Simulation summary

- ZrGeO4 (zirconium germanate) in R-3m: MACE-MPA-0 (machine-learned potential) shear modulus (Hill average) 71.23 GPa, Young's modulus (Hill average) 192.1 GPa, elastic constant C11 301.7 GPa, elastic constant C12 161.8 GPa, elastic constant C13 181.2 GPa, elastic constant C33 255.4 GPa
- HgCdZn2TeSe3 in Pm: DFT-PBEsol volume 26.7 Å³/atom
- SiSe2 (silicon diselenide) in P2_1/c: evGW0@PBEsol calculated band gap 3.99 eV; vs measured: SiSe2 (phase not stated): band gap = 2.4 eV
- Nb3Ni4 in I4/mmm: MS-B86bl density of states within about 0.2 eV of the Fermi level 0.637 states/eV per atom